DFT results

Compound & Case & Functional & Remark & Work function difference (coated minus uncoated) [eV] \\
\hline
unmodified silver (111) & ordered monolayer of the amine C4H11N (R-NH2 → RNH2*, R = butyl), surface density 4.63 molecules per nm², 1 in each cell & rev-vdW-DF2 & this kind of calculation missed its lab check; such changes were mostly too negative & -2.36 \\